First-principles data

| formula | symmetry | system | functional | net spin moment [μB per atom] |
|---|---|---|---|---|
| monoclinic Cr1 O6 Pd2 | C2/m, #12 | freestanding sheet, number of layers: 2 | DFT-HSE06 | 0.22 |
| (101)-oriented tetragonal MoO2 surface | - | film 10.4 angstroms in thickness | vdW-DF2 | 0.32 |
| (110)-oriented tetragonal Cr1 Fe1 Nb1 Ta1 surface | P4mm, #99 | film 8.6 angstroms in thickness | DFT-PBEsol | 0.31 |
| (100)-oriented tetragonal Fe1 Ir2 Ni1 surface | I-4m2, #119 | film 5.5 angstroms in thickness | DFT-HSE06 | 1.33 |
| (0001)-oriented hexagonal Cr1 Pt3 surface | P6_3/mmc, #194 | film 6.7 angstroms in thickness | DFT-PBEsol | 0.66 |
| (110)-oriented cubic Fe2 In1 Nb1 surface | Fm-3m, #225 | film 6.4 angstroms in thickness | HISS | 1.24 |
| TiV3Mo8 | P-4m2 | - | DFT (LDA) | 0.07 |
| (110)-oriented cubic Al1 Co2 Mo1 surface | Fm-3m, #225 | film 6.2 angstroms in thickness | DFT-HSE06 | 0.92 |